Computed values

- reaction Hf(NH3)CpCl2* → HfCpCl2* + NH3* on Hf/N-terminated HfN(100): rev-vdW-DF2 (remark: this method puts whole depositions too far uphill) reaction energy (each species adsorbed separately) -0.64 eV
- amorphous multicomponent oxide with In, Ga and Zn cations in a mole ratio of 1:2:1, Ga atom (bonded to 5 O at 1.89 to 2.06 Å), defect-free, quenched sample 8: LAK on r2SCAN geometries (remark: such values missed their lab check; a learned potential made the glass) quadrupole coupling C_Q of ⁷¹Ga 8.7 MHz
- C2H5 on Ru(0001) with 11.8 preadsorbed F atoms per nm², 1.02 nm² cell: optB88-vdW//rev-vdW-DF2 (remark: the same calculation in rev-vdW-DF2 missed its lab check on clean surfaces; the layer rearranges into a higher form than its reference, and a lower one may exist) formation energy (against CH4(g) and H2(g)) 1.59 eV, change in adsorption energy from the clean surface (positive if weaker) 0.76 eV
- bixbyite In2O3, Cd_In defect, on the In site with 6 O neighbours at a mean 2.19 Å, net spin 1 μB at charge 0 and 0 μB at charge -1: r2SCAN (remark: from an extrapolated curve; such values missed their lab check) relaxation energy (charge 0, from the geometry of charge -1) 0.44 eV, Huang Rhys factor (charge 0, from the geometry of charge -1) 9.7
- the aqueous oxidation of the Si-H bond of SiH(GeH3)(OH)-H (a cluster model of SiGe) by peracetic acid, 3 further explicit waters, etchant at 1 mol/L, an alternative to the lowest path found, one-step oxidation: LC-ωPBE-D3(BJ)/SMD//B3LYP-D4 (remark: this method missed its lab check) Gibbs energy barrier at 25 °C (largest rise from the reactants or any minimum reached first) 154.1 kJ/mol
- Cr(C4H5O6)(H2O)4²⁺ (aq), octahedral, quartet, ligand bound by 1 alcohol OH and 1 carboxyl O, protonated at alcohol O, carboxyl O and coordinated alcohol O; ligand, in any protonation state: L-tartrate: ωB97M-V/SMD//B3LYP-D4 with no outer waters HOMO energy -10.751 eV, LUMO energy (may be a diffuse state) -0.247 eV, continuum solvation energy -998.8 kJ/mol, dipole moment (about the center of mass) 22.15 D
- freestanding MgO thin film with (100) surfaces and 7 cation layers derived from the Fm-3m rocksalt structure, 3×3 cell, bare, doped with 1 Ba for Mg per 79 Å² cell, dopants in the outermost cation layer: r2SCAN+rVV10 (remark: not checked against measurements) mean change on doping in the bond vectors of cation layer 7 (counted from the face near the dopants) 0.00 Å
- IrAl (Pm-3m), Re diffusion via vacancies, on Al's site, paired with a vacancy of Al: r2SCAN Bader charge of Re (in the lowest state) 0.55 e, magnetic moment of Re (in the lowest state) 1.47 μB, relaxation volume (in the lowest state) -1.5 Å³, shortest Re-Ir distance (in the lowest state) 2.59 Å, shortest Re-Al distance (in the lowest state) 2.98 Å
- α-Al2O3, F_O-Hf_Al, charge 0: r2SCAN Bader charge of O (one atom 2.1 Å from the defect's centre) -1.59 e, Bader charge of O (one atom 2.2 Å from the defect's centre) -1.59 e, Bader charge of Al (one atom 2.2 Å from the defect's centre) 2.51 e, Bader charge of Al (one atom 2.5 Å from the defect's centre, the lower in value of 2 sorts there) 2.10 e, Bader charge of Al (one atom 2.5 Å from the defect's centre, the higher in value of 2 sorts there) 2.51 e, Bader charge of O (one atom 2.5 Å from the defect's centre) -1.55 e
- α-cristobalite SiO2(101) with 4.9 Cl per nm², recoil ejection of SiCl from the surface, kick along the outward normal to the group SiCl as a whole, which has 3 Si-O bonds to the surface and whose Si lies 1.88 Å below the highest atom, 1.63 nm² cell at 0 K, one trajectory after a recoil of 39.05 eV: r2SCAN molecular dynamics gain in potential energy (at 40.3 fs) 18.14 eV, gain in potential energy (at 47.53 fs) 19.48 eV, gain in potential energy (at 53.98 fs) 20.46 eV, gain in potential energy (at 61.74 fs) 21.12 eV, gain in potential energy (at 68.58 fs) 21.37 eV
- the reaction Si3H8* → SiH3SiH2* + SiH3* on Si-terminated C54-TiSi2(111) precovered with 3.9 (Cp) per nm², 1.82 nm² cell: r2SCAN+rVV10//rev-vdW-DF2 (remark: the same calculation in rev-vdW-DF2 missed its lab check on clean surfaces' barriers; the layer has a lower arrangement that the search missed; the saddle has no imaginary mode on a rigid slab; the layer rearranges into a higher form than its reference, and a lower one may exist; DFT didn't follow the whole path) energy of the transition state relative to the gas-phase reactant 2.06 eV
- uncoated rutile-phase SnO2(110), ordered monolayer of the phosphonic acid C2H7O3P (R-PO(OH)2 → RPO3H* + H*, R = ethyl, H* on a surface anion), 2.33 molecules per nm², 1 per cell: rev-vdW-DF2 (remark: this kind of calculation missed its lab check; sensitive to the slab's thickness; protons moved, so the layer isn't quite the equation's product) monolayer thickness (from the uncoated surface's top atom to the molecules', not counting H) 2.9 Å
- Si(111) with a full layer of F, one on each top Si atom, etch step (*Si)2SiF2 + Br(g) → (*Si)SiBrF2 + *Si• (Br• breaking the Si-Si back bond; once the site has reacted with 1 F2), 1.15 nm² cell: HSE06-D3(BJ)//r2SCAN+rVV10 (remark: not checked against measurements; an adsorbed atom starts beneath the surface; without the halogen atom's spin-orbit coupling) adsorption energy before reaction (negative if bound) -0.13 eV
- otherwise bare AlAs(110), reaction H2(g) + Cl* → H* + HCl(g) (exchange with a surface group; the molecule's H atom bonds to the surface group's Cl atom, and the rest of the molecule stays on the surface) at a surface Al atom, a neighbouring As bears H, 1.36 nm² cell: r2SCAN+rVV10 (remark: the saddle covers only part of the step) Bader charge of the reacting Al atom at the transition state 2.02 e, Bader charge of the reacting Cl atom at the transition state -0.86 e
- NiSi (Pnma), C-N pair (C off-centre on a vacant Ni site and N off-centre on a vacant Ni site), MnP type structure, 96-site supercell: r2SCAN (remark: not checked against measurements; may include binding to the vacancies beside the guests; the two sharing one site, which wasn't tried, may be lower; the interaction reaches far, so further shells and periodic images may matter) binding energy (of the most stable configuration found, positive if they attract) 1.277 eV
- H3PO4-assisted hydrolysis of the Si–O bond in the SiO2 cluster model SiF3-OSi(OH)F2 in aqueous solution, 3 further explicit waters, etchant at 1 mol/L, an alternative to the lowest path found, associative path: PBE0-D3(BJ)/SMD//B3LYP-D4 (remark: this method missed its lab check; rough, as a constrained structure stands in for a saddle) Gibbs energy barrier at 25 °C (largest rise from the reactants or any minimum reached first) 56.3 kJ/mol
- WC (P-6m2), WC-type structure, in shear on (11-20) along [0001], other stresses relaxed: PBEsol true shear stress (at 21% shear strain) 42.6 GPa, true shear stress (at 24.5% shear strain) 42.0 GPa, true shear stress (at 28% shear strain) 39.2 GPa
- amorphous In-Ga oxide (In:Ga = 3:1), O atom (bonded to 3 In; 3.06 Å from the defect) at interstitial H (charge -1; as a hydroxyl; nearest metals Ga at 2.3 Å, In at 2.6 Å, In at 2.8 Å, Ga at 3.0 Å and In at 3.3 Å): LAK on r2SCAN geometries (remark: such values missed their lab check; a learned potential made the glass; the structure isn't a minimum in HSE06; it may ionize in a larger cell; metals trap two of the electrons, and in HSE06 such forms are almost never as stable as charge +1; includes a lasting rearrangement of the glass) quadrupole coupling C_Q of ¹⁷O 3.28 MHz
- interstitial Ca atom in borosilicate glass with a B:Si ratio of 4:15, charge +2, Fermi level at mid-gap, mean over cells' lowest sites: r2SCAN+rVV10 on r2SCAN geometries (remark: not checked against measurements; the glass is a bond-switching model) solution energy (against bulk Ca) -1.86 eV, solution energy (against a free Ca atom) -4.09 eV
- HfO2 (Pca21), cleavage along the (100) plane, polar orthorhombic structure, axes b < c < a, cut between atomic planes 0.17 Å apart, with O outermost on both sides: r2SCAN (remark: not checked against measurements; may depend on the slab's thickness; not fully relaxed) relaxed work of separation (both faces together, in the 1×1 cell) 3.44 J/m²
- Ga vacancy near the HfO2/GaAs(110) interface, 7.1 Å into the GaAs from interface 2, the lower (110) face of GaAs against HfO2, at a site bonded to 4 As: HSE06 (remark: one site in one model) net spin moment (charge state -2) 1 μB, shortest distance across the vacancy, As-As (charge state -2) 3.45 Å, largest Hirshfeld spin of one atom, on As (charge state -2) 0.45 μB
- amorphous In-Ga-O with In:Ga = 2:1, In atom (with a share of the trapped electrons; neighbours O at 2.07, 2.12 and 2.21 Å; nearest metal Ga at 2.58 Å; 1.93 Å from the defect) at an O vacancy holding one H (charge -1; as H on metal; the missing O was bonded to 2 In and 2 Ga; nearest metals In at 1.9 Å, Ga at 1.9 Å, Ga at 2.1 Å, In at 2.6 Å and Ga at 3.5 Å): HSE06 ΔSCF on r2SCAN geometries (remark: not checked against measurements; a learned potential made the glass; metals trap two of the electrons, and in HSE06 such forms are almost never as stable as charge +1; without the cell's charged background, about 0.2 eV higher per unit of positive charge) core-level In 3d binding-energy shift (relative to its element's mean in the defect-free film) -0.37 eV
- amorphous multicomponent oxide with In, Ga and Zn cations in a mole ratio of 1:3:2, O atom (neighbours Ga at 1.85 Å (which has 4 O), Zn at 1.88 Å (4 O), Ga at 1.92 Å (4 O)), defect-free, quenched sample 8, 1 eV broadening, energy scale calibrated to ZnO's measured peak: r2SCAN with half a core hole (remark: such values missed their lab check; a learned potential made the glass) onset of the O K-edge absorption (where the cross-section reaches 0.25 Mb) 533.22 eV, centroid of the O K-edge absorption (over 528 to 548 eV) 539.15 eV, peak energy of the O K-edge absorption (1st of 3 peaks) 535.8 eV, peak energy of the O K-edge absorption (2nd of 3 peaks) 538.8 eV, peak energy of the O K-edge absorption (3rd of 3 peaks) 544.6 eV
- Os2Al3 (I4/mmm), free-standing 0.71 nm thick (001) film, 5 atomic layers, both faces Al-terminated and cut 1.26 Å above the next Os layer: PBEsol on rescaled r2SCAN geometries (remark: not checked against measurements) excess energy over the bulk crystal (0 K) 0.424 eV/atom, excess energy per nominal surface area (0 K) 1.76 J/m²